Calculated properties

Crystal; Space group; Case; Functional; Remark; Atomic spin population (Voronoi partitioning) [electrons]; PAW-sphere s spin population of the atom [electrons]; PAW-sphere p spin population of the atom [electrons]
diamond cubic Si; Fd3̄m; substitutional cobalt atom, charge -2, spin 3/2, about Td symmetry, nucleus: Si with 4 Si at 2.35 to 2.36 Å, 5.94 Å from the atom with the most spin, mean of 12 alike; HSE06 hybrid DFT; sensitive to the k-mesh; 0.012; 0.002; 0.004